First-principles data

CdCo2P2 (I4/mmm) by hybrid DFT (HSE06) -> lowest ω_opt(Γ) (< 0 if imaginary) 124.9 cm⁻¹
In3AlAsSb3 (No. 6) by hybrid DFT (HSE06) -> calculated band gap E_g 0.3 eV